ωB97M(2)//PBE0-D3(BJ) gives the gas-phase reaction Ge(MeCp)2 → Ge(MeCp) + MeCp (remark: not checked against measurements) a ΔH_diss(298 K) of the bond of 275.1 kJ mol⁻¹.
PBE0-D3(BJ) predicts that the gas-phase reaction ScCl2(NiPr2) → ScCl2 + NiPr2 (remark: not checked against measurements) has a ΔH_diss(298 K) of the bond of 373.7 kJ mol⁻¹ and a molar reaction entropy Δ_rS_m at 298 K and 1 bar of 183 J/(mol K).
ωB97M(2)//PBE0-D3(BJ) gives the gas-phase reaction Ta(vinyl)F4 → TaF4 + vinyl (remark: not checked against measurements) a ΔH_diss(298 K) of the bond of 332.1 kJ mol⁻¹.
r2SCAN-D4//PBE0-D3(BJ) predicts that the gas-phase reaction Ge(SiMe3)Cl3 → GeCl3 + SiMe3 has a ΔH_diss(298 K) of the bond of 306.2 kJ mol⁻¹.
CCSD(T)//PBE0-D3(BJ) predicts that the gas-phase reaction P(nPr)Cl2 → PCl2 + nPr has a ΔH_diss(298 K) of the bond of 288.2 kJ mol⁻¹.
PBE0-D3(BJ) gives the gas-phase reaction Hf(NHMe)4 → Hf(NHMe)3 + NHMe (remark: not checked against measurements) a ΔH_diss(298 K) of the bond of 389.7 kJ mol⁻¹ and a molar reaction entropy Δ_rS_m at 298 K and 1 bar of 176 J/(mol K).
ωB97M(2)//PBE0-D3(BJ) predicts that the gas-phase reaction MoOCl4 → MoOCl3 + Cl has a ΔH_diss(298 K) of the bond of 202.8 kJ mol⁻¹.
r2SCAN-D4//PBE0-D3(BJ) predicts that the gas-phase reaction Sb(CF3)Cl2 → SbCl2 + CF3 has a ΔH_diss(298 K) of the bond of 202.4 kJ mol⁻¹.
ωB97M(2)//PBE0-D3(BJ) gives the gas-phase reaction WCl5(NH2) → WCl5 + NH2 (remark: not checked against measurements; spin-orbit coupling is treated only roughly) a ΔH_diss(298 K) of the bond of 231.7 kJ mol⁻¹.
r2SCAN-D4//PBE0-D3(BJ) gives the gas-phase reaction WCl5(NH2Me) → WCl5 + MeNH2 (remark: this method missed its lab check; spin-orbit coupling is treated only roughly) a ΔH_diss(298 K) of the bond of 126.1 kJ mol⁻¹.
CCSD(T)//PBE0-D3(BJ) gives the gas-phase reaction Ga(CH2SiMe3)Cl2 → GaCl2 + CH2SiMe3 (remark: not checked against measurements) a ΔH_diss(298 K) of the bond of 329.7 kJ mol⁻¹.
PBE0-D3(BJ) gives the gas-phase reaction ScCp2(NHMe) → ScCp2 + NHMe (remark: not checked against measurements) a ΔH_diss(298 K) of the bond of 341.4 kJ mol⁻¹ and a molar reaction entropy Δ_rS_m at 298 K and 1 bar of 200 J/(mol K).